Computed values

formula; case; theory; remark; ΔE_overall per atom removed [eV]
HfF4 surface with (100) orientation; reaction Hf* + 4 F* + 2 N2H4(g) → Hf vacancy + HfF4(N2H4)2(g) at a top Hf atom (originally bonded to 6 F), simulation cell with a 1.52 nm² cross-section parallel to the surface; rev-vdW-DF2//r²SCAN+rVV10; not checked against measurements; 0.62
fluorine-terminated m-ZrO2(-111) with a F surface density of 18.0 nm⁻²; "reaction Zr* + 4 F* + 4 H2O(g) → Zr vacancy + Zr(OH)4(g) + 4 HF(g) at a top Zr atom (originally bonded to 6 F; already out on the surface, 6.4 Å from its lattice site), reconstructed surface, 1.33 nm² cell"; HSE06-D3(BJ)//r²SCAN+rVV10; "r2SCAN+rVV10 missed its lab check on which materials etch; the surface has many rebuilt forms, and lower ones may exist; the surface is metastable, as it has a lower form"; 4.69
LaCl3 surface with (10-10) orientation; reaction La* + 3 Cl* + 3 HBr(g) → La vacancy + LaBr3(g) + 3 HCl(g) at a top La atom (originally bonded to 8 Cl), simulation cell with a 1.96 nm² cross-section parallel to the surface; RPBE//r²SCAN+rVV10; r2SCAN+rVV10 missed its lab check on which materials etch; 2.08
fluorinated (110)-oriented rutile SnO2 with a surface fluorine concentration of 9.3 atoms nm⁻²; reaction Sn* + 4 F* + 2 HBr(g) → Sn vacancy + SnF2Br2(g) + 2 HF(g) at a top Sn atom (originally bonded to 5 O and 1 F), simulation cell with a 1.29 nm² cross-section parallel to the surface; r²SCAN+rVV10; "this method missed its lab check on which materials etch; sensitive to the slab's thickness"; 4.79